First-principles data

Compound; System; Functional; Shortest bond length of C at its most favorable position at the domain wall [Å]; AIM charge of C (Bader partitioning) at its optimal site at the domain wall [e]; Distance from C to its nearest bonded neighbor in the preferred domain [Å]; Bader charge on C in the energetically favoured domain [e]
carbon substituting for nitrogen at the 180-degree domain wall on (21-30) in wurtzite AlN; charge state -1, one defect per 81 Å² of an IDB* kinked every 2½ cells, wall step displacing the kinks, -2% biaxial strain perpendicular to the polarization; r2SCAN+rVV10; 1.85; -3.11; 1.86; -3.09